Computed values

Calculations on TiHfSi2S8 (I-4m2, #119) (under uniaxial strain of -2.25% in the [100] direction) with r2SCAN+D3(BJ)-ATM yield an energy relative to the unstrained cell of 4.644 meV/atom and a uniaxial stress, positive in tension of -3.438 GPa. Calculations on GdScO3 (Pnma) (-2% uniaxial strain along [001]) with rigid-ion Morse (force field) yield an energy relative to the unstrained cell of 3.167 meV/atom and a uniaxial stress, positive in tension of -3.931 GPa.